DFT results

According to r2SCAN, scheelite-type CsRuO4 [I4_1/a] has a computed bandgap energy of 0.21 eV.